First-principles data

reaction Ru(C6H6)(tmm)* → Ru(tmm)* + C6H6* on Ru(0001) precovered with 10.1 H per nm², 1.59 nm² cell, tmm: trimethylenemethane by rev-vdW-DF2 (remark: the search may have missed a lower arrangement of the layer; DFT didn't follow the whole path) -> length of the breaking Ru-C bond in the transition state 2.19 Å, magnitude of the TS imaginary frequency with the slab atoms held fixed 66 cm⁻¹, net QTAIM charge on the adsorbate in the transition state -0.19 e, ZPE correction to E<sub>a</sub>,fwd -0.03 eV
WSi<sub>2</sub>, [001]-oriented step edge on the (110) face, unreconstructed (1×1) single-layer step, C11b lattice, vicinal (320) slab with 11.3 Å-wide terraces, mean over W sites with coordination 8 within 3.13 Å by DFT (PBEsol) -> displacement u<sub>⊥</sub> from the bulk lattice site (normal to the vicinal plane, positive outwards) -0.11 Å, mean bond strain with respect to the bulk crystal -1.1 %, centre of the occupied d band (ε<sub>d</sub> − E<sub>F</sub>) -2.38 eV
amorphous In-Ga-Zn-O (In:Ga:Zn = 3:1:1), O atom (neighbours In at 2.09 Å (which has 6 O), In at 2.12 Å (5 O), In at 2.23 Å (5 O), In at 2.53 Å (5 O); 2.55 Å from the defect) at interstitial H (charge -1; as H on metal; nearest metals In at 1.8 Å, In at 2.0 Å, Ga at 3.2 Å, Zn at 3.3 Å and Ga at 3.5 Å) by LAK on r2SCAN geometries (remark: such values missed their lab check; a learned potential made the glass; usually not the lowest form at this charge) -> ¹⁷O QCC (C_Q) 2.19 MHz, quadrupole asymmetry parameter η 0.34
Q³ α-cristobalite SiO<sub>2</sub>(101) surface (4.9 SiOH nm⁻²), band of the bend of CH bonded to two C and Ir (the 6th highest in wavenumber of 8 such; one mode per cell) at the reacting site after the step O-H* + Ir(EtCp)(cod) → O-Ir(cod)* + EtCpH (cod = 1,5-cyclooctadiene), cell area 1.6 nm² by DFT (PBEsol) (remark: such values missed their lab check in r2SCAN+rVV10; another conformer than in r2SCAN+rVV10; the product may have lower forms) -> vibrational frequency in the harmonic approximation 920 cm⁻¹
gas-phase dissociation NbF4(NHtBu)⁺ → NbF3(NHtBu) + F⁺ by ωB97M-V//ωB97X-D3(BJ) (remark: not checked against measurements; the ion is at best metastable) -> energy of dissociation at 0 K 13.62 eV
amorphous In-Ga-Zn-O (In:Ga:Zn = 2:1:2), O atom (bonded to 2 In, 1 Ga and 1 Zn at 1.82 to 2.53 Å), pristine structure from quench run 5 by HSE06 on r2SCAN geometries (remark: such values missed their lab check; a learned potential made the glass) -> ¹⁷O QCC (C_Q) 2.99 MHz
GaPtSc in Pnma, orthorhombic by r2SCAN with spin–orbit coupling + Boltzmann transport (remark: the same calculation in r2SCAN missed its lab check) -> electron mean free path in the a direction at 295 K, as the ρλ product over the electron-phonon resistivity 4.23 nm, phonon-limited electron mean free path at 295 K along the b axis, calculated as ρλ divided by the phonon-limited resistivity 4.91 nm, λ<sub>c</sub> at 295 K, electron mean free path from (ρλ)_c/ρ<sub>ph</sub>,c 5.38 nm, current-weighted electron mean free path along the a axis at 295 K 4.79 nm, b-axis electron mean free path at 295 K (current-weighted average) 5.26 nm, λ<sub>e</sub> along c (current-weighted, T = 295 K) 6.10 nm
CH3C(CH2)CH3 adsorbed on Al-terminated θ-CuAl2(001) precovered with 2.7 (Cp) per nm², 1.83 nm² cell by RPBE//rev-vdW-DF2 (remark: the same calculation in rev-vdW-DF2 missed its lab check on clean surfaces) -> adsorption energy ΔE<sub>ads</sub> (exothermic negative) 0.33 eV
otherwise clean Si(001)-2×1, with one Ge atom just under the site, reaction SiH2Cl* → SiH2* + Cl* (decomposition of an adsorbed fragment; the group's Cl moves to a surface Si atom that is three or more bonds from its site, and its Si atom bonds to a surface Si atom that is two bonds from its site) at the two atoms of one dimer (Si-SiH2Cl and Si-Cl), 2.36 nm² cell by transition-state theory on RPBE//r2SCAN+rVV10 (remark: r2SCAN+rVV10 missed its lab check on barriers; a state with two lone dangling bonds may have a lower, spin-polarized form; the reference surface relaxed to a lower form) -> base-10 logarithm of the barrier-crossing rate constant in s⁻¹ at 400 °C 6.5, base-10 logarithm of the barrier-crossing rate constant in s⁻¹ at 600 °C 7.7, base-10 logarithm of the barrier-crossing rate constant in s⁻¹ at 800 °C 8.5, base-10 logarithm of the barrier-crossing rate constant in s⁻¹ at 1000 °C 9.0
HfZrO4 in Pc, Sc on Hf's site next to interstitial H, polar orthorhombic phase, Hf and Zr in alternate (001) planes, charge -1, spin 1/2, about C1 symmetry, nucleus: Sc with 7 O at 2.10 to 2.32 Å and 1 H at 2.36 Å, part of the defect, 3.77 Å from the atom with the most spin by PBEsol on HSE06 geometries (remark: this charge is never the stable one) -> spin density integrated over the atom's Voronoi cell 0.006 electrons
rhombohedral NbLiO<sub>3</sub> in R3c, rhombohedral, iron-for-niobium substitution (FeNb) by DD-RSH-CAM (remark: this charge state isn't settled) -> minimum Fe–O interatomic distance in charge state -2 1.94 Å, off-center distance of the Fe dopant, charge state -2 0.03 Å, minimum Fe–O interatomic distance in charge state -3 2.03 Å, off-center distance of the Fe dopant, charge state -3 0.09 Å, minimum Fe–O interatomic distance in charge state -5 2.01 Å, off-center distance of the Fe dopant, charge state -5 0.09 Å
amorphous In-Ga-Zn oxide (In:Ga:Zn = 5:1:3), In atom (bonded to 6 O; to 5 O without the defect; 3.60 Å from the defect) at interstitial H (charge -1; as H on metal; nearest metals Zn at 1.7 Å, Zn at 1.9 Å, In at 2.3 Å, Ga at 2.4 Å and Zn at 3.1 Å) by HSE06 on r2SCAN geometries (remark: such values missed their lab check, which had only other elements; a learned potential made the glass; usually not the lowest form at this charge) -> QCC C_Q for In-115 153 MHz
bare Cu(111), F atom (bonded to Ga, and to Cu of the surface; one of 2 alike) of intact adsorbed GaF3, coverage 1.14 per nm² by PBEsol ΔSCF on r2SCAN+rVV10 geometries (remark: not checked against measurements) -> F 1s binding energy shift relative to F bonded to Ga in gas-phase GaF<sub>3</sub> (work function of the adsorbate-free surface added) -4.61 eV
gaseous SiFCl2Br, name: bromodichlorofluorosilane by binary-encounter-Bethe (BEB) theory on Hartree-Fock orbitals with an ωB97M-V threshold (remark: this method missed its lab check) -> σ<sub>max</sub> (total electron-impact ionization) 12.3 Å²
amorphous oxide of In and Ga in the atomic ratio 3:1, O atom (bonded to 2 In and 1 Ga; to 3 In and 1 Ga without the defect; 2.64 Å from the defect) at interstitial H (charge +1; as a hydroxyl; nearest metals In at 2.6 Å, In at 2.6 Å, In at 2.6 Å, In at 2.8 Å and In at 3.2 Å) by r2SCAN meta-GGA (remark: such values missed their lab check; a learned potential made the glass; includes a lasting rearrangement of the glass) -> ¹⁷O QCC (C_Q) -3.83 MHz, quadrupole asymmetry parameter η 0.10
bare monoclinic-phase HfO<sub>2</sub> (-111) substrate, surface O atom (bonded to 3 Hf, and to Nb of the adsorbate; 0.4 Å below the adsorbate-free surface's top heavy atom) beside reacted NbCl5 (split into Cl4Nb (on Hf and O) and Cl (on Hf)), surface coverage 0.76 nm⁻² by PBEsol ΔSCF on r2SCAN+rVV10 geometries (remark: its lab check passed, but had no case like this; other products may be lower) -> BE(O 1s) relative to E<sub>vac</sub> of the surface prior to adsorption (single-line experimental calibration) 536.03 eV, O 1s binding energy shift relative to the substrate peak 0.38 eV
SiMe3(NHSiMe3) adsorbed on bare Ti(0001), coverage 0.84 per nm², reacted: split into Si2C6H12N (on Ti) and 7 × H (on Ti), 6 C-H and 1 N-H bonds opened by r2SCAN+rVV10 (remark: this method missed its lab check; the slab's magnetism is unchecked; the slab's magnetism is probably much exaggerated; other products may be lower) -> adsorption energy of the reacted state relative to the gas-phase molecule (negative if exothermic) -7.98 eV
clean GaAs(001) beta2(2x4), reaction Sb(CH3)3(g) → Sb(CH3)2* + CH3* (dissociative adsorption) at the two atoms of one dimer (bare As and bare As), top dimer, 2.55 nm² surface cell by HSE06-D3(BJ)//r2SCAN+rVV10 (remark: not checked against measurements; the adsorbed state is at another site) -> E<sub>ads</sub> of the unreacted molecule (negative = bound) -1.54 eV
hydroxylated bixbyite In<sub>2</sub>O<sub>3</sub>(111) with 3.4 bridging OH per nm², etch step *In + *OH + HF(g) + HF(g) → *In-F + HF(g) + H2O(g) (HF turning OH into H2O, with a second HF as the proton's relay), 1.78 nm² surface cell by RPBE//r2SCAN+rVV10 (remark: not checked against measurements; a barrierless path may exist; a higher saddle may lie on the way; the saddle covers only a later part of the step; the saddle covers only part of the step; the saddle may be that of another motion) -> E<sub>a</sub>,rev (from adsorbed products) 0.03 eV
vacant oxygen site near the boundary between the Al<sub>2</sub>O<sub>3</sub> overlayer and arsenic-terminated In<sub>0.5</sub>Ga<sub>0.5</sub>As(001), 5.2 Å into the amorphous Al2O3 from interface 1, the upper As-terminated (001) face of In0.5Ga0.5As against Al2O3, total charge 0, reaction: the O vacancy + H2 → 2 H on its cations by HISS + transition-state theory with a kT/h prefactor (remark: one path at one site in one model; not checked against measurements) -> log10 of the ZPE-corrected forward rate constant in s⁻¹ at 125 °C 7.5, log10 of the ZPE-corrected forward rate constant in s⁻¹ at 400 °C 9.9, decadic logarithm of the ZPVE-corrected rate constant of the reverse reaction in s⁻¹ at 125 °C -12.8, decadic logarithm of the ZPVE-corrected rate constant of the reverse reaction in s⁻¹ at 400 °C -2.1
hydrogen-covered 2×1 silicon (001) surface, band of the Si-H stretch of SiH bonded to two Si and Sn (one mode per cell) at the reacting site before the step H* + H* → H2(g) (at neighbouring atoms of two dimers in one row (Si-H and Sn-H)), cell area 2.4 nm² by DFT (PBEsol) (remark: not checked against measurements; rough, from few k-points) -> absolute IR intensity A per cell (E ∥ surface, both directions summed) 27 km/mol
beta-Ga<sub>2</sub>O<sub>3</sub> in C2/m, monoclinic, zirconium–vacancy complex (ZrGa–VGa), Ga sites: CN = 4 to O, d<sub>avg</sub> = 1.84 Å, and CN = 4 to O, d<sub>avg</sub> = 1.84 Å, M = 1 μB (q = -1), 0 μB (q = -2), metastable at q = -1 by r2SCAN meta-GGA (remark: it has rearranged away from the named sites; one charge is never the lowest (negative U); such energies were too low in their lab check) -> vertical photoluminescence energy for electron capture at charge -1 1.21 eV
InP, nitrogen–vacancy complex (NP–VP), charge 0, spin 1/2, about C1 symmetry, nucleus: N with 4 In at 2.22 to 2.25 Å, part of the defect, 2.25 Å from the atom with the most spin by r2SCAN on HSE06 geometries (remark: this charge is never the stable one) -> ¹⁴N NQCC -0.43 MHz, spin density integrated over the atom's Voronoi cell 0.094 electrons
alpha-quartz GeO<sub>2</sub>, magnesium-for-germanium substitution (MgGe), charge -1, spin 1/2, about C2 symmetry, nucleus: Ge with 4 O at 1.73 to 1.74 Å, 4.43 Å from the atom with the most spin, mean of 2 alike by HSE06 hybrid DFT -> nuclear quadrupole coupling constant C<sub>Q</sub> of ⁷³Ge 9.21 MHz, η 0.71, spin density integrated over the atom's Voronoi cell 0.000 electrons
TiN in Fm-3m, cleavage through a sheet of O on N sites in the (100) plane, 2.79 O per nm² or 1 per 4 primitive cells of the plane, neutral cell, cut between atomic planes 2.12 Å apart, with Ti and N outermost on both sides, with O in the crystal before cleaving by r2SCAN meta-GGA -> O Bader charge -1.45 e, minimum O-Ti distance 2.21 Å, elongation along the sheet normal 0.04 Å
baddeleyite (ZrO<sub>2</sub>), germanium–titanium complex (GeZr–TiZr), charge +1, spin 1/2, about C1 symmetry, nucleus: O with 1 Ge at 1.88 Å, 2 Zr at 2.26 to 2.77 Å and 1 Ti at 2.44 Å, 2.3 Å from the atom with the most spin by HSE06 hybrid DFT (remark: a lower, rearranged state exists) -> smallest-magnitude principal value of the ¹⁷O hyperfine tensor -10.7 MHz, intermediate-magnitude principal value of the ¹⁷O hyperfine tensor -12.1 MHz, principal component of A(¹⁷O) with the largest absolute value -130 MHz, core contribution to the ¹⁷O Fermi contact term 34.3 MHz
InP (F-43m) with Hg replacing 1.56% of the In atoms (3.1×10²⁰ cm⁻³), periodic dopants (q = 0), undoped r2SCAN+rVV10 cell by r2SCAN meta-GGA (remark: the same calculation in HSE06 missed its lab check) -> spin-orbit correction to the optical mass of the rigid-band host at equal hole concentration 14 %
single W atom adsorbed on Ir(111) at a biaxial strain of −1.5% by r2SCAN+rVV10 -> d<sub>min</sub>(adatom–Ir) at the lowest-energy adsorption site 2.34 Å, adatom height at the lowest-energy site, relative to the outermost atom of the clean surface 1.81 Å, Bader charge q in the most favorable site 0.86 e, magnitude of the adatom's Hirshfeld magnetic moment (spin only) at the lowest-energy site 0.00 μ_B, ΔE<sub>hcp</sub>-fcc -0.173 eV
gas-phase protolysis Pt(acac)2 + H2O2 → Pt(acac)(OOH) + Hacac, Hacac: acetylacetone (enol), acac: acetylacetonate by r2SCAN-D4//ωB97X-D3(BJ) (remark: the same calculation in ωB97M-V missed its lab check on transition metals' reaction enthalpies) -> 298 K reaction enthalpy 124.7 kJ/mol
the gas-phase ligand exchange HfH2I2 + BH3 → HfH3I + BH2I by collision-limit rate theory on ωB97M-V//ωB97X-D3(BJ) (remark: not checked against measurements; no saddle was found, and the real rate may be far lower; one step's saddle wasn't found in DFT; the pair may be trapped as a complex) -> decadic logarithm of an upper limit on the probability that a collision results in reaction at 100 °C in the high-pressure limit -17.3, decadic logarithm of an upper limit on the probability that a collision results in reaction at 200 °C in the high-pressure limit -13.5, decadic logarithm of an upper limit on the probability that a collision results in reaction at 300 °C in the high-pressure limit -11.1, decadic logarithm of an upper limit on the probability that a collision results in reaction at 400 °C in the high-pressure limit -9.3
cuprite (Cu<sub>2</sub>O), zinc–zinc complex (ZnCu–ZnCu), global-minimum configuration found for each charge state by HSE06 hybrid DFT (remark: the supercell may bias an open shell's anisotropy; not checked against measurements) -> CTL (+1/0) referenced to the valence band edge, cell volume changed hydrostatically by -1.5% 0.794 eV, CTL (+1/0) referenced to the valence band edge, cell volume changed hydrostatically by +1.5% 0.802 eV, thermodynamic transition level +1/0 above the valence band edge for -2% biaxial strain on (001), in the most stable defect orientation 0.748 eV, thermodynamic transition level +1/0 above the valence band edge for +2% biaxial strain on (001), in the most stable defect orientation 0.695 eV, ε(+1/0) − E<sub>VBM</sub> for the lowest-energy orientation under [110] uniaxial stress at -1% strain 0.776 eV, ε(+1/0) − E<sub>VBM</sub> for the lowest-energy orientation under [110] uniaxial stress at +1% strain 0.770 eV
amorphous In-Zn oxide (In:Zn = 1:1), O atom (neighbours Zn at 1.96 Å (which has 3 O), Zn at 1.98 Å (4 O), Zn at 2.17 Å (4 O), In at 2.18 Å (6 O); 2.78 Å from the defect) at interstitial H (charge -1; as H on metal; nearest metals Zn at 1.7 Å, In at 1.9 Å, Zn at 2.9 Å, Zn at 3.3 Å and Zn at 3.4 Å) by LAK ΔSCF on r2SCAN geometries (remark: not checked against measurements; a learned potential made the glass; usually not the lowest form at this charge; includes a lasting rearrangement of the glass; without the cell's charged background, about 0.2 eV higher per unit of positive charge) -> ΔE<sub>B</sub>(O 1s) with respect to the pristine-film O average 0.35 eV